Computed values

K$_2$PdCu$_2$Cl$_8$ (space group No. 12)
functional: GGA-PBEsol
volume: 24 Å³/atom

ordered CdPb$_4$Se$_{1.5}$S$_{0.5}$Te$_3$ (space group No. 6)
functional: r²SCAN
remark: doubtful: the cells may differ in a second way, such as a distortion that only some of them made, so their differences needn't come from the stated change
mean distance from the Pb site to its 4 nearest neighbours: 3.141 Å

CsYbO$_2$ (space group No. 166)
functional: GGA-PBEsol
remark: 4f levels left out
hole mass (harmonic mean over directions): 0.988 m_e

FeCdGa$_5$ (space group No. 40)
functional: PET-OMat-S (machine-learned potential)
formation energy: 0.0 eV/atom

C$_{14}$H$_8$Te$_2$ (space group No. 14)
functional: HSE06+D3(BJ)
calculated band gap: 2.5 eV

C$_2$H$_{10}$BN (space group No. 14)
functional: HSE06+D3
volume: 8 Å³/atom

Gd$_2$Zn$_2$In (space group No. 127)
functional: r²SCAN
volume: 23 Å³/atom

CoPtCuAl$_3$ (space group No. 65)
functional: r²SCAN
formation energy: -0.6 eV/atom